DFT results

r²SCAN+U+rVV10 run on K2NiBr2Cl4 (I4/mmm, no. 139) finished: electron occupation of the 3p subshell per chlorine atom = 5.5, centroid of the occupied Cl 3p PDOS (E_VBM = 0) = -2.18 eV
r²SCAN+U run on Mo2(PO4)3 (P1, no. 1) finished: electron occupation of the 4d subshell per molybdenum atom = 3.6, centroid of the occupied Mo 4d PDOS (E_VBM = 0) = -4.72 eV, electron occupation of the 3p subshell per phosphorus atom = 1.0, centroid of the occupied P 3p PDOS (E_VBM = 0) = -6.57 eV, electron occupation of the 2p subshell per oxygen atom = 5.0, centroid of the occupied O 2p PDOS (E_VBM = 0) = -4.37 eV
r²SCAN run on Nb2NiGe (P21/m) finished: electron occupation of the 4d subshell per niobium atom = 4.3, Nb 4d-band center vs. EF (occupied states) = -2.26 eV, electron occupation of the 3d subshell per nickel atom = 8.7, Ni 3d-band center vs. EF (occupied states) = -2.49 eV, electron occupation of the 4s subshell per germanium atom = 1.3, Ge 4s-band center vs. EF (occupied states) = -9.56 eV
r²SCAN+rVV10 run on PbHgPaBr6 (P-31c) finished: electron occupation of the 5f subshell per protactinium atom = 1.8, centroid of the occupied Pa 5f PDOS (E_VBM = 0) = -1.24 eV, electron occupation of the 4p subshell per bromine atom = 5.3, centroid of the occupied Br 4p PDOS (E_VBM = 0) = -3.47 eV
r²SCAN run on NiAuGe2 (P-3m1) finished: electron occupation of the 3d subshell per nickel atom = 8.9, Ni 3d-band center vs. EF (occupied states) = -2.40 eV, electron occupation of the 5d subshell per gold atom = 9.5, Au 5d-band center vs. EF (occupied states) = -5.23 eV, electron occupation of the 4s subshell per germanium atom = 1.6, Ge 4s-band center vs. EF (occupied states) = -8.80 eV
r²SCAN run on LaPd9In2 (P4/mmm, no. 123) finished: electron occupation of the 5s subshell per indium atom = 1.2, In 5s-band center vs. EF (occupied states) = -5.69 eV, electron occupation of the 5p subshell per indium atom = 1.8, In 5p-band center vs. EF (occupied states) = -3.62 eV
r²SCAN run on Gd5Si4 (Pnma) finished: electron occupation of the 5d subshell per gadolinium atom = 2.2, Gd 5d-band center vs. EF (occupied states) = -1.99 eV, electron occupation of the 4f subshell per gadolinium atom = 7.0, Gd 4f-band center vs. EF (occupied states) = -5.19 eV, electron occupation of the 3p subshell per silicon atom = 3.0, Si 3p-band center vs. EF (occupied states) = -2.23 eV
r²SCAN+U run on Rb2MgNiF6 (P4/mmm) finished: electron occupation of the 4p subshell per rubidium atom = 6.0, centroid of the occupied Rb 4p PDOS (E_VBM = 0) = -7.16 eV, electron occupation of the 3d subshell per nickel atom = 8.1, centroid of the occupied Ni 3d PDOS (E_VBM = 0) = -1.45 eV, electron occupation of the 2p subshell per fluorine atom = 5.8, centroid of the occupied F 2p PDOS (E_VBM = 0) = -2.05 eV
r²SCAN run on Rh2Zn2Si (P4/mbm, no. 127) finished: electron occupation of the 4d subshell per rhodium atom = 8.6, Rh 4d-band center vs. EF (occupied states) = -3.26 eV, electron occupation of the 3d subshell per zinc atom = 10, Zn 3d-band center vs. EF (occupied states) = -7.49 eV, electron occupation of the 3p subshell per silicon atom = 2.8, Si 3p-band center vs. EF (occupied states) = -4.65 eV
r²SCAN+U run on Ca2MnPuO6 (R-3, no. 148) finished: electron occupation of the 2p subshell per oxygen atom = 5.0, centroid of the occupied O 2p PDOS (E_VBM = 0) = -3.03 eV
r²SCAN+rVV10 run on (O2)Sb(Cl2)F6 (P-1, no. 2) finished: electron occupation of the 5s subshell per antimony atom = 0.6, centroid of the occupied Sb 5s PDOS (E_VBM = 0) = -7.76 eV, electron occupation of the 5p subshell per antimony atom = 0.8, centroid of the occupied Sb 5p PDOS (E_VBM = 0) = -4.59 eV, electron occupation of the 3p subshell per chlorine atom = 4.5, centroid of the occupied Cl 3p PDOS (E_VBM = 0) = -2.72 eV
r²SCAN run on AgInP2O7 (silver indium diphosphate) (P21/c, no. 14) finished: electron occupation of the 4d subshell per silver atom = 9.9, centroid of the occupied Ag 4d PDOS (E_VBM = 0) = -0.85 eV, electron occupation of the 5s subshell per indium atom = 0.5, centroid of the occupied In 5s PDOS (E_VBM = 0) = -7.27 eV, electron occupation of the 5p subshell per indium atom = 0.8, centroid of the occupied In 5p PDOS (E_VBM = 0) = -5.55 eV
r²SCAN run on Au6Zn6Ga (P6/mmm, no. 191) finished: electron occupation of the 5d subshell per gold atom = 9.8, Au 5d-band center vs. EF (occupied states) = -4.77 eV, electron occupation of the 3d subshell per zinc atom = 10, Zn 3d-band center vs. EF (occupied states) = -7.90 eV, electron occupation of the 4s subshell per gallium atom = 1.8, Ga 4s-band center vs. EF (occupied states) = -5.12 eV
r²SCAN run on YCo2ZnGe2 (P-3m1) finished: electron occupation of the 4s subshell per germanium atom = 1.4, Ge 4s-band center vs. EF (occupied states) = -9.37 eV, electron occupation of the 4p subshell per germanium atom = 3.3, Ge 4p-band center vs. EF (occupied states) = -3.58 eV
r²SCAN run on KLiSiP2 (C2/m) finished: electron occupation of the 3p subshell per potassium atom = 6.0, centroid of the occupied K 3p PDOS (E_VBM = 0) = -15.03 eV, electron occupation of the 3p subshell per silicon atom = 2.4, electron occupation of the 3p subshell per phosphorus atom = 4.2, centroid of the occupied P 3p PDOS (E_VBM = 0) = -2.80 eV
r²SCAN run on LaRuIrSi2 (I-4m2, no. 119) finished: electron occupation of the 5d subshell per lanthanum atom = 2.2, La 5d-band center vs. EF (occupied states) = -3.02 eV, electron occupation of the 4f subshell per lanthanum atom = 0.2, La 4f-band center vs. EF (occupied states) = -2.27 eV, electron occupation of the 4d subshell per ruthenium atom = 7.5, Ru 4d-band center vs. EF (occupied states) = -2.65 eV
r²SCAN run on Au3Sb2 (C2/c, no. 15) finished: electron occupation of the 5d subshell per gold atom = 9.7, Au 5d-band center vs. EF (occupied states) = -4.68 eV, electron occupation of the 5s subshell per antimony atom = 1.8, Sb 5s-band center vs. EF (occupied states) = -9.41 eV, electron occupation of the 5p subshell per antimony atom = 3.4, Sb 5p-band center vs. EF (occupied states) = -3.37 eV
r²SCAN run on Hf2ZrAu (P4/mmm, no. 123) finished: electron occupation of the 5d subshell per hafnium atom = 3.0, Hf 5d-band center vs. EF (occupied states) = -1.85 eV, electron occupation of the 4d subshell per zirconium atom = 3.2, Zr 4d-band center vs. EF (occupied states) = -1.48 eV, electron occupation of the 5d subshell per gold atom = 9.5, Au 5d-band center vs. EF (occupied states) = -5.47 eV
r²SCAN run on Mg4Bi (I4/m, no. 87) finished: electron occupation of the 6s subshell per bismuth atom = 1.9, Bi 6s-band center vs. EF (occupied states) = -11.50 eV, electron occupation of the 6p subshell per bismuth atom = 4.5, Bi 6p-band center vs. EF (occupied states) = -3.39 eV
r²SCAN run on CrNiPt14 (P4/mmm) finished: electron occupation of the 3d subshell per chromium atom = 4.9, Cr 3d-band center vs. EF (occupied states) = -2.23 eV, electron occupation of the 3d subshell per nickel atom = 8.7, Ni 3d-band center vs. EF (occupied states) = -2.09 eV, electron occupation of the 5d subshell per platinum atom = 8.9, Pt 5d-band center vs. EF (occupied states) = -3.49 eV
r²SCAN run on Ba2AgAu3 (Fmmm) finished: electron occupation of the 5p subshell per barium atom = 6.0, Ba 5p-band center vs. EF (occupied states) = -14.11 eV, electron occupation of the 4d subshell per silver atom = 9.9, Ag 4d-band center vs. EF (occupied states) = -4.99 eV, electron occupation of the 5d subshell per gold atom = 9.8, Au 5d-band center vs. EF (occupied states) = -4.47 eV
r²SCAN+U run on Na4PuO4(OH)3·2H2O (P-1, no. 2) finished: electron occupation of the 1s subshell per hydrogen atom = 0.3, centroid of the occupied H 1s PDOS (E_VBM = 0) = -5.72 eV
r²SCAN run on ZrRhIrIn (I-4m2, no. 119) finished: electron occupation of the 5s subshell per indium atom = 1.1, In 5s-band center vs. EF (occupied states) = -6.85 eV, electron occupation of the 5p subshell per indium atom = 2.3, In 5p-band center vs. EF (occupied states) = -3.72 eV
r²SCAN+rVV10 run on NaInGa2Br8 (P-3, no. 147) finished: electron occupation of the 5s subshell per indium atom = 2.0, centroid of the occupied In 5s PDOS (E_VBM = 0) = -1.77 eV, electron occupation of the 5p subshell per indium atom = 0.6, electron occupation of the 4s subshell per gallium atom = 0.9, centroid of the occupied Ga 4s PDOS (E_VBM = 0) = -6.95 eV, electron occupation of the 4p subshell per gallium atom = 1.6